{"compound": "Ca6La6ScAl12Hf6SbO48(11-20) surface", "space_group": "R-3, No. 148", "method": "DFT-r2SCAN", "remark": "may be polar", "surface energy [J/m²]": 1.70}
{"compound": "Sr2Bi2ZnTi3O12", "space_group": "Cmm2, No. 35", "method": "DFT-r2SCAN", "energy of formation [eV per atom]": -2.67}
{"compound": "GaIrSe3", "space_group": "Pnma, No. 62", "system": "temperature: 300", "method": "Boltzmann equation in PET-MAD, on a structure that the potential relaxed and DFT didn't", "mean lattice thermal conductivity at 300 K by the Boltzmann equation in a learned potential [W/(m K)]": 11.49, "lattice thermal conductivity in its best direction at 300 K by the Boltzmann equation in a learned potential [W/(m K)]": 23.26, "lattice thermal conductivity in its worst direction at 300 K by the Boltzmann equation in a learned potential [W/(m K)]": 5.34, "ratio of the best direction's lattice thermal conductivity to the worst's at 300 K by the Boltzmann equation in a learned potential": 4.36, "mean lattice thermal conductivity with one isotope of each element at 300 K by the Boltzmann equation in a learned potential [W/(m K)]": 11.75, "mean width of the phonons, as a share of their frequency, at 300 K by the Boltzmann equation in a learned potential [%]": 0.63}
{"compound": "NaLaAl4Si4", "space_group": "P2/m, No. 10", "method": "Meep, on r2SCAN", "wire-grid extinction ratio at 365 nm [dB]": 40.1, "wire-grid transmittance at 365 nm [%]": 64}
{"compound": "Zn2Ni2PdPtO8", "space_group": "P2221, No. 17", "system": "temperature: 300, grain: 50", "method": "r2SCAN+U", "remark": "without scattering by spins", "lattice thermal conductivity in its best direction at 300 K by the Boltzmann equation in r2SCAN+U [W/(m K)]": 34.01, "mean lattice thermal conductivity with one isotope of each element at 300 K by the Boltzmann equation in r2SCAN+U [W/(m K)]": 33.51, "lattice thermal conductivity along a at 300 K by the Boltzmann equation in r2SCAN+U [W/(m K)]": 32.47, "lattice thermal conductivity along b at 300 K by the Boltzmann equation in r2SCAN+U [W/(m K)]": 31.79, "lattice thermal conductivity along c at 300 K by the Boltzmann equation in r2SCAN+U [W/(m K)]": 34.01}
{"compound": "TaCoNiB2", "space_group": "I-4m2, No. 119", "method": "DFT-r2SCAN", "net moment [μB per atom]": 0.00}
{"compound": "ScTh4O4S5", "space_group": "I4/mmm, No. 139", "method": "r2SCAN+rVV10", "density [g/cm³]": 7.76, "energy above competing phases [meV/atom]": 42, "cohesive energy [eV/atom]": 7.18, "states at Fermi level [per eV per atom]": 0.13}
{"compound": "PbHfO4", "space_group": "Cmmm, No. 65", "method": "DD-r2SCANH with spin-orbit coupling", "excess of the least direct gap over the band gap by DD-r2SCANH [eV]": 0.00}
{"compound": "KBaTiTaO6", "space_group": "R3m, No. 160", "method": "DFT-r2SCAN", "calculated least direct gap [eV]": 2.61}
{"compound": "AlSnGeSb", "space_group": "R3m, No. 160", "system": "temperature: 300", "method": "r2SCAN+rVV10", "lattice thermal conductivity along c at 300 K by the Boltzmann equation in r2SCAN [W/(m K)]": 21.14}
{"compound": "PtSi2S6", "space_group": "P-31m, No. 162", "method": "r2SCAN+rVV10", "bulk modulus [GPa]": 46}
{"compound": "V5Si2P2", "space_group": "Cmce, No. 64", "method": "DFT-PBEsol", "net moment [μB per atom]": 0.00}